Q: What does PET-MAD-S 1.6 (machine-learned potential) give for a neutral Zr vacancy (site 4 of 4) in Zr4VC2N3 [Imm2] (30-atom cell, from the pure elements)?
A: The E_f is 3.14 eV.